First-principles data

compound; system; method; remark; E − E(AcB CbA) [meV per unit cell]; spacing of the atomic planes bounding the van der Waals gap [Å]; rigid-layer shear mode frequency [cm⁻¹]; interlayer breathing mode of rigid layers [cm⁻¹]
bilayer of HfSSe (S-Hf-Se from the bottom) on HfSSe (Se-Hf-S from the bottom) in AcB AcB stacking; stacking listed bottom to top, anions in uppercase; r2SCAN+rVV10; not checked against measurements; -19.66; 3.025; 14.9; 29.5